{"formula": "Ti2Nb2GaC3", "sg": "#194", "case": "Mn(Ti) center, 25% Mn doping", "xc": "r²SCAN+rVV10", "density of states within about 0.4 eV of the Fermi level [states/eV per atom]": 0.387, "spin polarisation near the Fermi level [%]": -5.76, "net spin moment of the cell [μB]": 1.76, "largest spin moment on one atom [μB]": 2.174}
{"formula": "K2ZrTaO6", "sg": "Fm-3m", "case": "neutral Zr vacancy, 40-atom cell", "xc": "SOGGA", "density of states within about 0.4 eV of the Fermi level [states/eV per atom]": 0.771}
{"formula": "Ti3N", "sg": "#167", "case": "V(Ti) (q = 0) center, 32-atom simulation cell, Ti-rich chemical potentials", "xc": "PET-MAD-S 1.6 (machine-learned potential)", "formation energy [eV]": 3.51}
{"formula": "TiSn4S9Se", "sg": "Cm", "case": "sheet, 1 layer", "xc": "PET-OMat-S+D3(BJ) (machine-learned potential)", "formation energy [eV per atom]": -0.58}
{"formula": "Co4Ni", "sg": "I4/m", "xc": "DFT-PBEsol", "density of states within about 0.4 eV of the Fermi level [states/eV per atom]": 1.113, "spin polarisation near the Fermi level [%]": -59.18, "shear modulus (Hill average) [GPa]": 116.6, "Young's modulus (Hill average) [GPa]": 301.0, "elastic constant C11 [GPa]": 367.6, "elastic constant C12 [GPa]": 160.5}
{"formula": "V2MoPd", "sg": "#123", "case": "(110) face, slab thickness = 6.5 Å", "xc": "HSE12s+SOC", "work function [eV]": 4.52}
{"formula": "K3F2Br", "sg": "#71", "case": "(100) face, slab thickness = 6.4 Å", "xc": "HSEsol", "computed smallest direct gap [eV]": 4.259}
{"formula": "Ca3PClBr2", "sg": "#123", "xc": "r²SCAN-L", "volume [Å³ per atom]": 27.5}
{"formula": "1T-TiTe2", "case": "Sc(Ti) center, 1 in every 9 substituted", "xc": "HSE06+D3(BJ)", "density of states within about 0.4 eV of the Fermi level [states/eV per atom]": 0.213}
{"formula": "FeCo3Pt4Ni6", "sg": "Pm", "xc": "hybrid DFT (HSE06)", "density of states within about 0.4 eV of the Fermi level [states/eV per atom]": 0.292, "spin polarisation near the Fermi level [%]": -14.05, "largest spin moment on one atom [μB]": 3.353}
{"formula": "D019 TiCo3", "case": "(10-10) face, slab thickness = 8.7 Å", "xc": "DFT-PBEsol", "largest spin moment on one atom [μB]": 1.543}
{"formula": "ZrFe4Si2", "sg": "#136", "case": "(001) face, slab thickness = 5.5 Å", "xc": "DFT (r2SCAN)", "mean distance to the nearest neighbour [Å]": 2.433, "distance between the film's outermost nuclei [Å]": 4.039, "shortest distance between two atoms [Å]": 2.364}
{"formula": "Ti3VO8", "sg": "#10", "xc": "r²SCAN+D3(BJ)", "computed gap between filled and empty levels [eV]": 0.410}
{"formula": "CaMgS2", "sg": "Cmcm", "xc": "SG4", "volume [Å³ per atom]": 21.7}
{"formula": "Ir2Ni4GaSi", "sg": "#115", "case": "Sb(Si) center, 1 in every 4 substituted", "xc": "DFT-PBEsol", "density of states within about 0.4 eV of the Fermi level [states/eV per atom]": 1.074, "spin polarisation near the Fermi level [%]": -15.97, "largest spin moment on one atom [μB]": 0.379}
{"formula": "Pb6Se5", "sg": "#12", "xc": "MACE-MPA-0 (machine-learned potential)", "shear modulus (Hill average) [GPa]": 12.58, "Young's modulus (Hill average) [GPa]": 32.77, "Poisson's ratio (Hill average)": 0.302, "longitudinal speed of sound in a polycrystal [km/s]": 2.356, "transverse speed of sound in a polycrystal [km/s]": 1.254, "elastic Debye temperature [K]": 132.9}
{"formula": "FeIr3", "sg": "Pm-3m", "case": "Pt substituting for Ir, 8.33% Pt", "xc": "DFT-PBEsol", "remark": "doubtful", "net spin moment of the cell [μB]": 11.9, "largest spin moment on one atom [μB]": 2.658}
{"formula": "Ti5CrN6", "sg": "C2/m", "case": "(010) surface, 8.9 Å film", "xc": "DFT (r2SCAN)", "remark": "not the ground state", "density of states within about 0.2 eV of the Fermi level [states/eV per atom]": 0.349, "spin polarisation near the Fermi level [%]": 0.85, "largest spin moment on one atom [μB]": 2.226}
{"formula": "Ba3Cu3Si2", "sg": "#166", "case": "V(Ba) (q = 0) center (18-fold site), 32-site supercell, all Δμ = 0 relative to the elemental phases", "xc": "DFT-PBEsol", "formation energy [eV]": 1.12}
{"formula": "Co6Ga5Ge", "sg": "#65", "case": "(010) face, slab thickness = 6.0 Å", "xc": "hybrid DFT (HSE06)", "remark": "doubtful: it includes the strain energy of another functional's geometry", "surface energy [J/m²]": 1.00}
{"formula": "TaPd", "sg": "P4/nmm", "case": "Ca substituting for Pd, 1 in 16", "xc": "PET-OMat-S (machine-learned potential)", "substitution energy [eV]": 2.74}
{"formula": "SrZn2P2", "sg": "#164", "case": "In(Zn) center, 1 in every 12 substituted", "xc": "AM05", "remark": "doubtful: it includes the strain energy of another functional's geometry", "substitution energy [eV]": 1.03}
{"formula": "Ta2Mo4B3C", "sg": "Amm2", "xc": "DFT (LDA)", "remark": "doubtful: it includes the strain energy of another functional's geometry", "energy of mixing from TaMo2B2 and TaMo2C2 in the P4/mbm structure [meV/atom]": 35.34}
{"formula": "KNaAl2Si2", "sg": "P4mm", "case": "neutral Na vacancy, 48-atom cell", "xc": "AM05", "computed gap between filled and empty levels [eV]": 0.000}